Compound  Space group  Case  Method  Result
Ga4NP3  P3m1, #156  (11-20) surface, film thickness 7.4 Å  PET-OMat-S (machine-learned potential)  surface energy 0.41 J/m2
NbVAl6  P4/mmm, #123  W_{V} center, on 1 of 4 sublattice sites  r²SCAN+SOC  density of states within about 0.4 eV of the Fermi level 0.180 states/eV per atom